Computed values

Within r²SCAN+rVV10, P-6m2 NbN(10-10) on R-3m CdCN2(11-20), fit 2 (remark: this method failed a lab check: work of separation) is found to have a work of separation of 0.757 J/m². Within r²SCAN+rVV10, MoSe2 (0001) with a CrB (010) overlayer is found to have a shortest distance across of 2.37 Å and an interface dipole of -0.147 eV. an Al5C3N (0001)/NiO (100) stack was studied in r²SCAN+rVV10 with HSE06 band edges, where its valence offset (film less substrate) equals 1.23 eV and its conduction offset (film less substrate) equals -1.09 eV. Ta2Te3 (C2/m) was studied in r²SCAN+rVV10, where its density equals 9.34 g/cm³, its energy above competing phases equals -20 meV/atom, its cohesive energy equals 5.26 eV/atom and its states at Fermi level equals 0.32 per eV per atom. ZrCl2 (0001) with a Pd (111) overlayer was studied in r²SCAN+rVV10 (remark: this method failed a lab check: work of separation), where its work of separation equals 0.591 J/m². Within r²SCAN+rVV10, the Rh (001)/tetragonal zirconia-type HfO2 (101) interface is found to have a spacing of 1.63 Å. Within r²SCAN+rVV10 with HSE06 band edges, a SrTe (100)/NdPdBi (110) stack, lattice match 2 (remark: 4f levels left out) is found to have a valence offset (film less substrate) of -1.47 eV and a conduction offset (film less substrate) of 0.517 eV. a MgGeP2 (101)/Na3As (10-10) stack was studied in r²SCAN+rVV10 with HSE06 band edges, where its valence offset (film less substrate) equals -0.584 eV and its conduction offset (film less substrate) equals 0.785 eV. Within r²SCAN+rVV10, Fm-3m Ag(111) on Fddd Ag2SO4(001) is found to have a shortest distance across of 2.53 Å and an interface dipole of -0.964 eV. a 4H SiC (0001)A/Cu2O (111) stack was studied in r²SCAN+rVV10 with HSE06 band edges, where its valence offset (film less substrate) equals -0.243 eV and its conduction offset (film less substrate) equals 0.946 eV. Within r²SCAN+rVV10, CaNb2O4 (100) with an YCuO2 (11-20) overlayer is found to have a work of separation of 1.49 J/m², a shortest distance across of 2.01 Å and an interface dipole of 0.266 eV. Within r²SCAN+rVV10 with HSE06 band edges, a film of Ir2P (100) on Ba2ZnO3 (001) (remark: this method failed a lab check: a barrier's change between two metals on one substrate) is found to have an electron barrier of 1.82 eV and a hole barrier of 2.65 eV. InGaZnO4 (11-20) with an Ag (111) overlayer was studied in r²SCAN+rVV10 (remark: this method failed a lab check: work of separation), where its work of separation equals 1.11 J/m². Au (111) with a hexagonal Co (10-11) overlayer, lattice match 3 was studied in r²SCAN+rVV10, where its work of separation equals 3.24 J/m², its shortest distance across equals 2.53 Å and its contact potential equals -0.427 eV. Within r²SCAN+rVV10, AlGaAs2 (100) [zincblende (110)] with a TiNiSn (110) overlayer is found to have a work of separation of 2.63 J/m², a shortest distance across of 2.33 Å and an interface dipole of 0.274 eV. Within r²SCAN+rVV10 with HSE06 band edges, a PtSe2/GaGeTe van der Waals heterostructure is found to have an electron barrier from the lower sheet into the upper of -0.305 eV. Within r²SCAN+rVV10, Mg2Si (110) with a CdTe (110) overlayer is found to have a work of separation of 1.26 J/m², a shortest distance across of 2.59 Å and an interface dipole of 0.311 eV. Within r²SCAN+rVV10, DyNiSb (110) with a SiGe (110) overlayer is found to have a work of separation of 2.04 J/m², a shortest distance across of 2.26 Å and an interface dipole of 1.38 eV. Within r²SCAN+rVV10, SnO (001) with a NbB2 (0001) overlayer is found to have a shortest distance across of 2.76 Å and an interface dipole of 0.375 eV. Within r²SCAN+rVV10, MgSe (100) with a ZrIr3 (100) overlayer (remark: this method failed a lab check: work of separation) is found to have a work of separation of 1.92 J/m². AuNi on amorphous HfO2 was studied in r2SCAN (remark: a learned potential made the glass), where its work function of the parted electrode equals 4.84 eV and its unrelaxed work of separation equals 1.04 J/m². AlAs (110) with a SrF2 (110) overlayer was studied in r²SCAN+rVV10, where its work of separation equals 1.10 J/m², its shortest distance across equals 1.81 Å and its interface dipole equals -3.27 eV. ScTi4N5 (Immm) was studied in r2SCAN, where its volume equals 9.8 Å³ per atom. Lu3Si5 on Ga2AsP(001) was studied in r²SCAN with HSE06 band edges (remark: this method failed a lab check: a barrier's change between two contacts on one III–V crystal; this method failed a lab check: a barrier's change between two nitrides or other such compounds on Si or Ge), where its electron barrier equals 1.07 eV and its hole barrier equals 0.739 eV. CaMnO3 (010) with a CaTiO3 (010) overlayer was studied in r²SCAN+rVV10, where its work of separation equals 3.55 J/m², its shortest distance across equals 1.88 Å and its interface dipole equals -3.34 eV. Within r²SCAN+rVV10, Amm2 BaTiO3(010) on P21/c LaTaO4(100) is found to have a work of separation of 1.34 J/m², a shortest distance across of 2.36 Å and an interface dipole of 0.258 eV. R-3m RbSmO2(10-11) on Pa-3 MgTe2(110) was studied in r²SCAN+rVV10, where its work of separation equals 0.620 J/m², its shortest distance across equals 1.90 Å and its interface dipole equals -2.46 eV. Within HSE06 with r²SCAN's spin-orbit shift, a MgAl2S4/MoSe2 van der Waals heterostructure is found to have a calculated lower sheet's gap of 1.79 eV and a calculated upper sheet's gap of 3.02 eV. Within r²SCAN+rVV10, cubic PbTiO3 (100) with a MoSe2 (0001) overlayer is found to have a work of separation of 0.498 J/m², a shortest distance across of 2.99 Å and an interface dipole of -0.142 eV. Within r²SCAN+rVV10, ferroelectric orthorhombic HfO2 (110) with a FeRh (110) overlayer is found to have a shortest distance across of 1.94 Å and an interface dipole of 1.48 eV. Within r²SCAN+rVV10, PbTi3O7 (001) with a Pd (100) overlayer, lattice match 4 (remark: this method failed a lab check: work of separation) is found to have a work of separation of 1.37 J/m². Fm-3m Rb2Se(110) on P-4m2 AlInP2(112) [zincblende (110)], fit 4 was studied in r²SCAN+rVV10, where its work of separation equals 0.585 J/m², its shortest distance across equals 2.37 Å and its interface dipole equals -2.46 eV.